Calculated properties

Formula; Symmetry; Functional; Result
rhombohedral ordered Hg0.5Cd0.5S; No. 166; r2SCAN with spin–orbit coupling; "valence-band spin-splitting energy 0.00 meV; spin-splitting parameter α of the valence band 0.00 eV Å; spin splitting of the conduction band 0.00 meV; conduction-band spin-splitting constant α 0.00 eV Å"
triclinic SrTeSe2; No. 1; r2SCAN with spin–orbit coupling; "valence-band spin-splitting energy 65 meV; spin splitting of the conduction band 100 meV; conduction-band spin-splitting constant α 0.64 eV Å"
trigonal NaInZrBr6; No. 163; r2SCAN with spin–orbit coupling; "valence-band spin-splitting energy 0.00 meV; spin-splitting parameter α of the valence band 0.00 eV Å; spin splitting of the conduction band 0.00 meV; conduction-band spin-splitting constant α 0.00 eV Å"
monoclinic FrAgPS3; No. 12; r2SCAN with spin–orbit coupling; "valence-band spin-splitting energy 0.00 meV; spin-splitting parameter α of the valence band 0.00 eV Å; spin splitting of the conduction band 0.00 meV; conduction-band spin-splitting constant α 0.00 eV Å"
monoclinic Li3NbO4; No. 12; r2SCAN with spin–orbit coupling; "valence-band spin-splitting energy 0.00 meV; spin-splitting parameter α of the valence band 0.00 eV Å; spin splitting of the conduction band 0.00 meV; conduction-band spin-splitting constant α 0.00 eV Å"
orthorhombic Cs2Li14Pb3O14; No. 71; r2SCAN with spin–orbit coupling; "valence-band spin-splitting energy 0.00 meV; spin-splitting parameter α of the valence band 0.00 eV Å; spin splitting of the conduction band 0.00 meV; conduction-band spin-splitting constant α 0.00 eV Å"
LaHCl2; P63/mmc; r2SCAN with spin–orbit coupling; "valence-band spin-splitting energy 0.00 meV; spin-splitting parameter α of the valence band 0.00 eV Å; spin splitting of the conduction band 0.00 meV; conduction-band spin-splitting constant α 0.00 eV Å"
Ba3Ir(CN)3; P63/m; r2SCAN with spin–orbit coupling; "valence-band spin-splitting energy 0.00 meV; spin-splitting parameter α of the valence band 0.00 eV Å; spin splitting of the conduction band 0.00 meV; conduction-band spin-splitting constant α 0.00 eV Å"
triclinic C13H19NO2; No. 2; r2SCAN with spin–orbit coupling; "valence-band spin-splitting energy 0.00 meV; spin-splitting parameter α of the valence band 0.00 eV Å; spin splitting of the conduction band 0.00 meV; conduction-band spin-splitting constant α 0.00 eV Å"
K3InSi2O7; P63/mmc; r2SCAN with spin–orbit coupling; "valence-band spin-splitting energy 0.00 meV; spin-splitting parameter α of the valence band 0.00 eV Å; spin splitting of the conduction band 0.00 meV; conduction-band spin-splitting constant α 0.00 eV Å"
CaHg2Cl6; P-1; r2SCAN with spin–orbit coupling; "valence-band spin-splitting energy 0.00 meV; spin-splitting parameter α of the valence band 0.00 eV Å; spin splitting of the conduction band 0.00 meV; conduction-band spin-splitting constant α 0.00 eV Å"
triclinic ordered SBr0.5Cl0.5; No. 1; r2SCAN with spin–orbit coupling; "valence-band spin-splitting energy 70 meV; spin splitting of the conduction band 5 meV"
kesterite Ag2ZnGeS4; -; r2SCAN with spin–orbit coupling; "valence-band spin-splitting energy 4 meV; spin-splitting parameter α of the valence band 0.09 eV Å; spin splitting of the conduction band 0.00 meV"
cubic Ba3WO6; No. 225; r2SCAN with spin–orbit coupling; "valence-band spin-splitting energy 0.00 meV; spin-splitting parameter α of the valence band 0.00 eV Å; spin splitting of the conduction band 0.00 meV; conduction-band spin-splitting constant α 0.00 eV Å"
orthorhombic Cd2Sb2O7; No. 74; r2SCAN with spin–orbit coupling; "valence-band spin-splitting energy 0.00 meV; spin-splitting parameter α of the valence band 0.00 eV Å; spin splitting of the conduction band 0.00 meV; conduction-band spin-splitting constant α 0.00 eV Å"
monoclinic Mg3Hf2TiN6; No. 12; r2SCAN with spin–orbit coupling; "valence-band spin-splitting energy 0.00 meV; spin-splitting parameter α of the valence band 0.00 eV Å; spin splitting of the conduction band 0.00 meV; conduction-band spin-splitting constant α 0.00 eV Å"
rhombohedral AuInS2; No. 166; r2SCAN with spin–orbit coupling; "valence-band spin-splitting energy 0.00 meV; spin-splitting parameter α of the valence band 0.00 eV Å; spin splitting of the conduction band 0.00 meV; conduction-band spin-splitting constant α 0.00 eV Å"
triclinic C24H34O2S2; No. 2; r2SCAN with spin–orbit coupling; "valence-band spin-splitting energy 0.00 meV; spin-splitting parameter α of the valence band 0.00 eV Å; spin splitting of the conduction band 0.00 meV; conduction-band spin-splitting constant α 0.00 eV Å"
trigonal KYMo2O8; No. 164; r2SCAN with spin–orbit coupling; "valence-band spin-splitting energy 0.00 meV; spin-splitting parameter α of the valence band 0.00 eV Å; spin splitting of the conduction band 0.00 meV; conduction-band spin-splitting constant α 0.00 eV Å"
triclinic C12H22N4; No. 2; r2SCAN with spin–orbit coupling; "valence-band spin-splitting energy 0.00 meV; spin-splitting parameter α of the valence band 0.00 eV Å; spin splitting of the conduction band 0.00 meV; conduction-band spin-splitting constant α 0.00 eV Å"
trigonal Rb2CuRhBr6; No. 164; r2SCAN with spin–orbit coupling; "valence-band spin-splitting energy 0.00 meV; spin-splitting parameter α of the valence band 0.00 eV Å; spin splitting of the conduction band 0.00 meV; conduction-band spin-splitting constant α 0.00 eV Å"
rhombohedral RbBrF2; No. 166; r2SCAN with spin–orbit coupling; "valence-band spin-splitting energy 0.00 meV; spin-splitting parameter α of the valence band 0.00 eV Å; spin splitting of the conduction band 0.00 meV; conduction-band spin-splitting constant α 0.00 eV Å"
KRhZnH6; P312; r2SCAN with spin–orbit coupling; "valence-band spin-splitting energy 65 meV; spin splitting of the conduction band 32 meV"
cubic AuSbF6; No. 225; r2SCAN with spin–orbit coupling; "valence-band spin-splitting energy 0.00 meV; spin-splitting parameter α of the valence band 0.00 eV Å; spin splitting of the conduction band 0.00 meV; conduction-band spin-splitting constant α 0.00 eV Å"